Simulation summary

Q: What does HISS give for the Si vacancy (V_Si) near the SiO2/4H-SiC(11-20) interface (3.8 Å into the 4H-SiC from interface 1, at a site bonded to 4 C) (remark: one site in one model; shallow levels aren't counted; the defect moves or rebonds away from this site)?
A: The favored charge state with the Fermi energy at the 4H-SiC VBM is 2 e and the stable defect charge in the n-type limit (E_F = E_CBM) of 4H-SiC is -3 e.